LuRe6Sn6 (space group P6/mmm); DFT-r2SCAN; density of states N(E) averaged over approximately E_F ± 0.4 eV: 0.737 states/eV per atom
Cu2SiO4 (space group I4_1/amd); SevenNet-l3i5 (machine-learned potential); Hill shear modulus: 41.34 GPa; E_VRH: 106.6 GPa; elastic modulus C11: 308.1 GPa; elastic modulus C12: 136.1 GPa; elastic modulus C13: 63.01 GPa; elastic modulus C33: 40.92 GPa